We ran r2SCAN on CaCeTiN3 (C2/c) and found that its formation energy is -1.60 eV per atom. When Zr (Cmcm) is calculated with r2SCAN, the formation energy is 0.02 eV per atom. We ran r2SCAN on LaScNi4 (F-43m) and found that its formation energy is -0.32 eV per atom. When Hf3C2Sb2 (P-3m1, #164) is calculated with r2SCAN, the formation energy is -0.82 eV per atom. When NiFe2InTe3 (C2/m, #12) is calculated with r2SCAN, the formation energy is -0.14 eV per atom. We ran r2SCAN on EuBO3 (R-3c, #167) and found that its formation energy is -2.96 eV per atom. We ran r2SCAN on Cu6AgAu5 (C2/m, #12) and found that its formation energy is -0.03 eV per atom. When Cu4NiMn7O16 (C222_1, #20) is calculated with r2SCAN+U, the formation energy is -1.60 eV per atom. We ran r2SCAN on TlFe7Sc15GeS32 (Cm, #8) and found that its formation energy is -1.59 eV per atom. When BaSrMg2Ta2N6 (Pmmn) is calculated with PBEsol, the formation energy is -1.18 eV per atom. We ran r2SCAN+rVV10 on RbAu(OH)4 (I222, #23) and found that its formation energy is -1.03 eV per atom. We ran r2SCAN+rVV10 on BiMg2O2(PO4) (Cmcm, #63) and found that its formation energy is -2.55 eV per atom. When CsTa26Nb4S4 (I4/mmm, #139) is calculated with r2SCAN, the formation energy is -0.30 eV per atom. We ran r2SCAN on PdAlSi (F-43m, #216) and found that its formation energy is -0.50 eV per atom. When NbGa2 (Cmmm) is calculated with r2SCAN, the formation energy is -0.33 eV per atom. When TlIn2GaO5 (P6_3/mmc, #194) is calculated with r2SCAN, the formation energy is -1.67 eV per atom.